SbTe5 (P2/m) was studied in r²SCAN, where its volume equals 33.4 Å³ per atom. Li2CaSi (F-43m) was studied in PBEsol (remark: doubtful), where its mean electronic relative permittivity equals 15.02 and its long-wavelength refractive index (mean over directions) equals 3.875.